PBEsol (partly with r2SCAN force constants) + T-matrix and Boltzmann transport run on Ge, substitutional lithium atom, defect charge -1, spin moment 2 μB, phonon-electron scattering not included (remark: the same calculation in r2SCAN missed its lab check on dopants that give free carriers; leaves out scattering by the defect's spin or reorientation; rough, as its electronic state depends on the k-points; the host's gap nearly or wholly closes in this functional; rough, as an atom is too loosely held to be harmonic) finished: lattice thermal conductivity at 300 K (1e17 defects/cm³) = 49.6 W/(m K), lattice thermal conductivity at 300 K (1e18 defects/cm³) = 47.5 W/(m K), lattice thermal conductivity at 300 K (1e19 defects/cm³) = 37.6 W/(m K), lattice thermal conductivity at 300 K (1e20 defects/cm³) = 18.9 W/(m K)
HSE06 (partly with r2SCAN force constants) + T-matrix and Boltzmann transport run on AlN, antimony dopant on an aluminum site, +2 charge state, 1 × 10²⁰ defects per cm³, excluding scattering by free carriers, isotropic average (remark: the same calculation in r2SCAN missed its lab check on dopants that give free carriers; the defect's scattering is probably a little low) finished: lattice thermal conductivity at 300 K (with only the defect's force-constant change) = 264 W/(m K)
r2SCAN + T-matrix and Boltzmann transport run on InP, antimony dopant on an indium site, net charge: +1, unpaired electrons: 1, free-carrier scattering omitted (remark: this method missed its lab check on dopants that give free carriers; the defect's scattering is probably a little low; leaves out scattering by the defect's spin or reorientation) finished: lattice thermal conductivity at 300 K (1e17 defects/cm³) = 62.9 W/(m K), lattice thermal conductivity at 300 K (1e18 defects/cm³) = 55.6 W/(m K), lattice thermal conductivity at 300 K (1e19 defects/cm³) = 38.4 W/(m K), lattice thermal conductivity at 300 K (1e20 defects/cm³) = 20.5 W/(m K), lattice thermal conductivity at 300 K (1e21 defects/cm³) = 7.59 W/(m K)
HSE06 (partly with r2SCAN force constants) + T-matrix and Boltzmann transport run on wurtzite BeO in P6₃mc, hexagonal, boron dopant on a beryllium site, orientational average, B in an off-center position, net defect charge -1, free-carrier scattering omitted (remark: the same calculation in r2SCAN missed its lab check on dopants that give free carriers; the defect's scattering is probably a little low) finished: lattice thermal conductivity at 300 K (1e17 defects/cm³) = 382 W/(m K), lattice thermal conductivity at 300 K (1e18 defects/cm³) = 374 W/(m K), lattice thermal conductivity at 300 K (1e19 defects/cm³) = 314 W/(m K), lattice thermal conductivity at 300 K (1e20 defects/cm³) = 144 W/(m K), lattice thermal conductivity at 300 K (1e21 defects/cm³) = 40.3 W/(m K)
PBEsol (partly with r2SCAN force constants) + T-matrix and Boltzmann transport run on monoclinic HfO₂ in P2₁/c, monoclinic, calcium dopant on a hafnium site, charge state -2, free-carrier scattering neglected, defect concentration 1×10²⁰ cm⁻³, lattice parameters a < b < c (remark: the same calculation in r2SCAN missed its lab check on dopants that give free carriers; the defect's scattering is probably a little low; the host's anharmonic force constants fit less well than usual) finished: lattice thermal conductivity at 300 K (along a) = 11.5 W/(m K), lattice thermal conductivity at 300 K (along b) = 13.3 W/(m K), lattice thermal conductivity at 300 K (perpendicular to a and b) = 9.92 W/(m K)
PBEsol (partly with r2SCAN force constants) + T-matrix and Boltzmann transport run on ZnInGaO₄ in R3m, rhombohedral, chromium dopant on a gallium site, ordered structure, charge state +1, 2 unpaired electrons, phonon-carrier scattering neglected, defect concentration 1×10²⁰ cm⁻³, directionally averaged (remark: the same calculation in r2SCAN missed its lab check on dopants that give free carriers; the defect's scattering is probably a little low; leaves out scattering by the defect's spin or reorientation; the real, disordered material conducts heat much less well) finished: lattice thermal conductivity at 300 K (with only the defect's force-constant change) = 22.3 W/(m K)
r2SCAN + T-matrix and Boltzmann transport run on 4H-SiC in P6₃mc, hexagonal, calcium dopant on a silicon site, +1 charge state with 3 unpaired electrons, at the Si k site of the 4H polytype, orientationally averaged, excluding scattering by free carriers (remark: this method missed its lab check on dopants that give free carriers; the defect's scattering is probably a little low; leaves out scattering by the defect's spin or reorientation; rough, as it's largely extrapolated to long waves) finished: lattice thermal conductivity at 300 K (1e21 defects/cm³) = 52.5 W/(m K)
r2SCAN + T-matrix and Boltzmann transport run on β-Si₃N₄, lanthanum dopant on a silicon site, q = -1, La relaxed off-site to a vacancy–interstitial-like geometry, no electron–phonon scattering, defect density 1e20 cm⁻³, isotropic average (remark: this method missed its lab check on dopants that give free carriers; this method makes the pure crystal's conductivity far too high) finished: lattice thermal conductivity at 300 K (with only the defect's mass change) = 78.1 W/(m K)
HSE06 (partly with r2SCAN force constants) + T-matrix and Boltzmann transport run on alpha-Al₂O₃ in R3̄c, rhombohedral, rhenium dopant on an aluminum site, isotropic average, defect density 1e20 cm-3, +1 charge state, 3 unpaired spins, electron-phonon scattering not included (remark: the same calculation in r2SCAN missed its lab check on dopants that give free carriers; the defect's scattering is probably a little low; leaves out scattering by the defect's spin or reorientation; may not be converged in the phonon mesh) finished: lattice thermal conductivity at 300 K (free paths limited by boundaries to 20 nm) = 10.4 W/(m K), lattice thermal conductivity at 300 K (free paths limited by boundaries to 100 nm) = 15.1 W/(m K), lattice thermal conductivity at 300 K (free paths limited by boundaries to 1000 nm) = 20.6 W/(m K)
r2SCAN + T-matrix and Boltzmann transport run on β-Ga₂O₃, cobalt dopant on a gallium site, octahedral Ga site, neutral charge state, directionally averaged (remark: this method missed its lab check) finished: lattice thermal conductivity at 300 K (1e17 defects/cm³) = 18.7 W/(m K), lattice thermal conductivity at 300 K (1e18 defects/cm³) = 18.7 W/(m K), lattice thermal conductivity at 300 K (1e19 defects/cm³) = 18.7 W/(m K), lattice thermal conductivity at 300 K (1e20 defects/cm³) = 18.0 W/(m K), lattice thermal conductivity at 300 K (1e21 defects/cm³) = 14.5 W/(m K)
PBEsol (partly with r2SCAN force constants) + T-matrix and Boltzmann transport run on c-BN, silicon at an interstitial site, neutral defects at 1e20 cm⁻³ (remark: the same calculation in r2SCAN missed its lab check; from a small supercell, whose images affect the defect strongly) finished: lattice thermal conductivity at 300 K (with only the defect's force-constant change, as if it had no mass) = 255 W/(m K)
r2SCAN + T-matrix and Boltzmann transport run on zinc-blende GeSi, iron at an interstitial site, ordered structure, neutral charge state, 2 unpaired electrons, defect concentration 1×10²⁰ cm⁻³ (remark: this method missed its lab check; leaves out scattering by the defect's spin or reorientation; the real, disordered material conducts heat much less well) finished: lattice thermal conductivity at 300 K (free paths limited by boundaries to 20 nm) = 8.74 W/(m K), lattice thermal conductivity at 300 K (free paths limited by boundaries to 100 nm) = 20.2 W/(m K), lattice thermal conductivity at 300 K (free paths limited by boundaries to 1000 nm) = 41.5 W/(m K)
r2SCAN + T-matrix and Boltzmann transport run on rutile SnO₂, scandium dopant on a tin site, 1E20 defects/cc, defect charge -1, free-carrier scattering off (remark: this method missed its lab check on dopants that give free carriers; the defect's scattering is probably a little low) finished: lattice thermal conductivity at 300 K (perpendicular to c) = 36.9 W/(m K), lattice thermal conductivity at 300 K (along c) = 52.1 W/(m K)
PBEsol (partly with r2SCAN force constants) + T-matrix and Boltzmann transport run on zinc-blende InAs in F-43m, Be on In's site, charge -1, no free-carrier scattering, 1e20 defects/cm³ (remark: the same calculation in r2SCAN missed its lab check on dopants that give free carriers; the defect's scattering is probably a little low; the host's gap nearly or wholly closes in this functional) finished: lattice thermal conductivity at 300 K (with only the defect's force-constant change) = 16.7 W/(m K)
PBEsol (partly with r2SCAN force constants) + T-matrix and Boltzmann transport run on cubic In₂O₃, silver dopant on an indium site, In site with C2 symmetry, neutral charge state (remark: the same calculation in r2SCAN missed its lab check; the change in the bonds probably reaches beyond the atoms calculated) finished: lattice thermal conductivity at 300 K (1e17 defects/cm³) = 12.8 W/(m K), lattice thermal conductivity at 300 K (1e18 defects/cm³) = 12.8 W/(m K), lattice thermal conductivity at 300 K (1e19 defects/cm³) = 12.7 W/(m K), lattice thermal conductivity at 300 K (1e20 defects/cm³) = 12.1 W/(m K), lattice thermal conductivity at 300 K (1e21 defects/cm³) = 9.28 W/(m K)
PBEsol (partly with r2SCAN force constants) + T-matrix and Boltzmann transport run on diamond (C), substitutional hafnium atom, neutral charge state (remark: the same calculation in r2SCAN missed its lab check; from a small supercell, whose images affect the defect strongly) finished: lattice thermal conductivity at 300 K (1e17 defects/cm³) = 2270 W/(m K), lattice thermal conductivity at 300 K (1e18 defects/cm³) = 2050 W/(m K), lattice thermal conductivity at 300 K (1e19 defects/cm³) = 1260 W/(m K), lattice thermal conductivity at 300 K (1e20 defects/cm³) = 354 W/(m K)
r2SCAN + T-matrix and Boltzmann transport run on GaN, gold dopant on a gallium site, charge state +1, 3 unpaired electrons, free-carrier scattering neglected, defect concentration 1 × 10²⁰ cm⁻³ (remark: this method missed its lab check on dopants that give free carriers; the defect's scattering is probably a little low; leaves out scattering by the defect's spin or reorientation) finished: lattice thermal conductivity at 300 K (perpendicular to c) = 86.9 W/(m K), lattice thermal conductivity at 300 K (along c) = 86.5 W/(m K)
HSE06 (partly with r2SCAN force constants) + T-matrix and Boltzmann transport run on zinc-blende BP, tungsten dopant on a boron site, 1E20 defects/cc, defect charge -1, free-carrier scattering off (remark: the same calculation in r2SCAN missed its lab check on dopants that give free carriers; from a small supercell, whose images affect the defect strongly) finished: lattice thermal conductivity at 300 K (with only the defect's mass change) = 133 W/(m K), lattice thermal conductivity at 300 K (with only the defect's force-constant change) = 236 W/(m K)
PBEsol (partly with r2SCAN force constants) + T-matrix and Boltzmann transport run on GaP, titanium dopant on a gallium site, defects of charge +1, ignoring scattering from mobile carriers (remark: the same calculation in r2SCAN missed its lab check on dopants that give free carriers; the defect's scattering is probably a little low; from a small supercell, whose images affect the defect strongly) finished: lattice thermal conductivity at 300 K (1e17 defects/cm³) = 96.7 W/(m K), lattice thermal conductivity at 300 K (1e18 defects/cm³) = 94.3 W/(m K), lattice thermal conductivity at 300 K (1e19 defects/cm³) = 78.2 W/(m K), lattice thermal conductivity at 300 K (1e20 defects/cm³) = 41.2 W/(m K), lattice thermal conductivity at 300 K (1e21 defects/cm³) = 16.5 W/(m K)
r2SCAN + T-matrix and Boltzmann transport run on cubic BAs in F4̄3m, cubic, chromium dopant on a boron site, defect charge +1, spin moment 2 μB, phonon-electron scattering not included (remark: this method missed its lab check on dopants that give free carriers; leaves out scattering by the defect's spin or reorientation; rough, as it's largely extrapolated to long waves) finished: lattice thermal conductivity at 300 K (1e21 defects/cm³) = 41.0 W/(m K)
HSE06 (partly with r2SCAN force constants) + T-matrix and Boltzmann transport run on wurtzite ZnO in P63mc, Bi on Zn's site, charge +1, no free-carrier scattering, 1e20 defects/cm³, averaged over directions (remark: the same calculation in r2SCAN missed its lab check on dopants that give free carriers; the defect's scattering is probably a little low) finished: lattice thermal conductivity at 300 K (with only the defect's force-constant change) = 28.4 W/(m K)
r2SCAN + T-matrix and Boltzmann transport run on zinc-blende AlP in F4̄3m, cubic, arsenic dopant on a phosphorus site, neutral defects at 1e20 cm⁻³ (remark: this method missed its lab check) finished: lattice thermal conductivity at 300 K (with only the defect's mass change) = 65.6 W/(m K), lattice thermal conductivity at 300 K (with only the defect's force-constant change) = 103 W/(m K)
HSE06 (partly with r2SCAN force constants) + T-matrix and Boltzmann transport run on MgO in Fm-3m, Ga on Mg's site, charge +1, no free-carrier scattering, 1e20 defects/cm³ (remark: the same calculation in r2SCAN missed its lab check on dopants that give free carriers; the defect's scattering is probably a little low) finished: lattice thermal conductivity at 300 K (free paths limited by boundaries to 20 nm) = 17.6 W/(m K), lattice thermal conductivity at 300 K (free paths limited by boundaries to 100 nm) = 27.4 W/(m K), lattice thermal conductivity at 300 K (free paths limited by boundaries to 1000 nm) = 36.5 W/(m K)
HSE06 (partly with r2SCAN force constants) + T-matrix and Boltzmann transport run on Si, substitutional sulfur atom, net charge: +1, unpaired electrons: 1, free-carrier scattering omitted (remark: the same calculation in r2SCAN missed its lab check on dopants that give free carriers; leaves out scattering by the defect's spin or reorientation; from a small supercell, whose images affect the defect strongly) finished: lattice thermal conductivity at 300 K (1e17 defects/cm³) = 173 W/(m K), lattice thermal conductivity at 300 K (1e18 defects/cm³) = 165 W/(m K), lattice thermal conductivity at 300 K (1e19 defects/cm³) = 129 W/(m K), lattice thermal conductivity at 300 K (1e20 defects/cm³) = 64.8 W/(m K)